Simulation summary

At the HSE06 level, YAgSnTe3 (100) (No. 11) (film thickness 8.5 Å) shows a computed band-gap energy of 1.0 eV.
At the PBEsol level, Zr3Fe2CoGa3 (No. 174) shows a mass density of 7.988 g/cm3, a mean nearest-neighbor separation of 2.558 Å, a unit-cell parameter a of 6.966 Å, a cell length c of 3.232 Å, an average distance d_avg from Co to the 6 nearest atoms of 2.633 Å and an average distance d_avg from Fe to the 6 nearest atoms of 2.545 Å.
According to vdW-DF2, a slab model of the (110) surface of Sr2Ni3 (thickness of about 9 Å, with substitution of the outermost Sr by Ba) has an electronic density of states near the Fermi level (within about 0.2 eV) of 0.870 states/eV per atom.
According to r2SCAN+D3(BJ), In5GaSe4S2 (No. 156) has a unit-cell parameter a of 3.925 Å and a cell length c of 24.84 Å.
According to N12, CsLiHgSe2 (I-4m2) has an orientationally averaged effective hole mass (harmonic average) of 0.431 m0, a Hill shear modulus of 12.56 GPa, an aggregate Young's modulus Y (VRH) of 31.55 GPa, a Poisson's ratio (Voigt–Reuss–Hill average) of 0.256, a polycrystalline P-wave velocity of 2.571 km s⁻¹ and a v_t (polycrystal) of 1.472 km s⁻¹.
At the rVV10 level, an As atom occupying a Bi lattice site (site 1 of 2) in monoclinic BaBiO3 (No. 12) (As doping level: 25%) shows a computed energy separation between the highest filled and lowest empty states of 0.896 eV.
According to PBEsol, WPtAu (No. 129) has a lowest optical-branch frequency at the BZ center (negative for an imaginary mode) of 40.85 cm^-1.
At the LDA level, Ag2HfCl6 (No. 162) (remark: doubtful) shows an orientationally averaged effective hole mass (harmonic average) of 1.740 m0.
According to HSE06, BeCd3Te4 (100) (No. 121) (film thickness 12.5 Å) has a mean nearest-neighbor separation of 2.567 Å, a slab thickness d between the centres of the outermost atoms of 13.07 Å and a shortest interatomic contact of 2.375 Å.
According to HSE06, FeNbGe2 (P4/nmm) has a magnetic moment of 0.8 μB per atom.
According to r2SCAN, a neutral H interstitial defect in Zr3AuC (No. 63) (30-site supercell, all Δμ = 0 relative to the elemental phases) has a ΔE_f of -0.9 eV.
At the r2SCAN level, Ti3GaAl2 (100) (No. 12) (film thickness 12.6 Å) shows a mean nearest-neighbor separation of 2.767 Å, a slab thickness d between the centres of the outermost atoms of 11.38 Å and a shortest interatomic contact of 2.717 Å.
At the SCAN+rVV10 level, an In atom occupying a Hg lattice site (site 2 of 2) in MgHg2Zn3Te6 (No. 156) (on 1 of 8 sublattice sites) (remark: doubtful: it includes the strain energy of another functional's geometry) shows a ΔE_sub of 0.2 eV.
According to PBEsol, BaGdO2 (11-20) (No. 166) (film thickness 7.1 Å) has an electronic density of states near the Fermi level (within about 0.2 eV) of 0.623 states/eV per atom, a DOS spin polarization near E_F of -17.12 % and a maximum site-projected spin moment of 6.776 Bohr magnetons.
According to r2SCAN, Mn2Fe5Ni3 (No. 10) has a unit-cell parameter a of 4.469 Å, a b lattice parameter of 2.589 Å and a cell length c of 10.50 Å.
At the WC level, ScPtGe (001) (No. 62) (film thickness 11.1 Å) (remark: doubtful) shows an electronic density of states near the Fermi level (within about 0.2 eV) of 0.513 states/eV per atom.
At the LDA level, the (101) surface of Ta4IrCo (P4/mcc) (5.9 Å film) (remark: doubtful: it includes the strain energy of another functional's geometry) shows an E_surf of 3.3 J m⁻².
At the PBEsol level, Li substituting for Pd (8-fold site) in Sr2CaPd3Sb4 (C222) (1 in 9) shows a ΔE_sub of -0.2 eV.
According to r2SCAN, BeZn4S5 (No. 119) has an electron band mass of 0.24 m0.
At the r2SCAN level, a neutral Ni vacancy defect in YNi2In (No. 194) (32 atoms per supercell) shows an electronic density of states near the Fermi level (within about 0.4 eV) of 0.651 states/eV per atom.
According to r2SCAN, a Mn atom occupying a Mo lattice site in D019 MoIr3 (on 1 of 6 sublattice sites) has a ΔE_sub of 0.1 eV.
Experimentally, TlO4Cl (Pnma) has a formation enthalpy of -138 kJ/mol (orthorhombic, 298 K). At the SevenNet-0 (machine-learned potential) level, orthorhombic TlO4Cl (Pnma) (remark: doubtful: it relaxed to a cell whose proportions differ from the given one's by over 8%) shows a formation energy of -0.3 eV per atom.
According to HSE06, a neutral Hf vacancy defect in HfZrPd2Cu2Al2 (No. 115) (32-site supercell, all Δμ = 0 relative to the elemental phases) (remark: doubtful: it includes the strain energy of another functional's geometry) has a ΔE_f of 1.6 eV.
According to PBEsol, TiRuRhAl (No. 216) has a cell volume per atom of 14 Å^3/atom.
At the r2SCAN level, CoPt2Cu2 (No. 166) shows an elastic constant C13 of 126.5 GPa, an elastic constant C33 of 331.5 GPa, an elastic constant C44 of 60.52 GPa, a maximum site-projected spin moment of 2.093 Bohr magnetons, a Poisson's ratio (Voigt–Reuss–Hill average) of 0.323 and a polycrystalline P-wave velocity of 4.660 km s⁻¹.
According to r2SCAN+rVV10, a neutral Cu interstitial in NbMo3SSe7 (P3m1) (36-atom cell) has an electronic density of states near the Fermi level (within about 0.4 eV) of 0.267 states/eV per atom.
According to PBEsol+D3(BJ), a Cd atom occupying a Cu lattice site in MgCu2SnSe4 (No. 31) (on 1 of 8 sublattice sites) (remark: doubtful: it includes the strain energy of another functional's geometry) has a ΔE_sub of 0.0 eV.
At the r2SCAN+D3(BJ) level, Ti2TaSi6 (No. 21) shows a formation energy of -0.6 eV per atom.
According to r2SCAN+D3(BJ), Re substituting for Ru in FeSi-type RuSi (P213) (1 in 16) has a ΔE_sub of 0.9 eV.
According to rVV10, AgSe2O5 (No. 2) has a computed largest eigenvalue gap in the neighborhood of the Fermi level of 1.527 eV and a computed energy separation between the highest filled and lowest empty states of 0.000 eV.
At the HSE06 level, a neutral Se vacancy (site 3 of 3) in La6PtSe5 (C2/m) (36-atom cell, from the pure elements) (remark: doubtful: it includes the strain energy of another functional's geometry) shows a ΔE_f of 5.0 eV.
At the OFR2 level, Pd3Sn (No. 139) shows an electronic density of states near the Fermi level (within about 0.4 eV) of 0.401 states/eV per atom.